Calculated properties

Ti2Pd2Cu (Cmcm), (010) surface
functional: r2SCAN meta-GGA
WF: 4.31 eV

Sn6Zn3Mg2 (Cmcm), (130) facet
functional: r2SCAN meta-GGA
WF: 4.23 eV

Au5Ag3 (Cmmm), (110) facet
functional: r2SCAN meta-GGA
WF: 4.82 eV

Cu13Ga2 (P-1), (03-1) surface
functional: r2SCAN meta-GGA
WF: 4.84 eV

Cr2B (I4/mcm), (111) surface, no spin
functional: r2SCAN meta-GGA
WF: 4.40 eV
measured: Cr2B (Fddd): work function 2.46 eV (extrapolated to 0 K from linear high-temperature dependence)

Co2TaB2 (I4/mmm), (112) facet, spin-paired calculation
functional: r2SCAN meta-GGA
WF: 4.95 eV

NbZrP (Pnma), (001) facet
functional: r2SCAN meta-GGA
WF: 3.93 eV

V5TaC3 (C2/m), (310) facet
functional: r2SCAN meta-GGA
WF: 3.62 eV

La3CaH8 (Pm-3m), (111) facet
functional: r2SCAN meta-GGA
WF: 2.64 eV

Cu2Nb (P6/mmm), (11-22) facet
functional: r2SCAN meta-GGA
WF: 4.30 eV

Zr4HfC4 (C2/m), (101) facet
functional: r2SCAN meta-GGA
WF: 3.28 eV

Pt4Si (P4/nmm), (112) facet
functional: r2SCAN meta-GGA
WF: 5.43 eV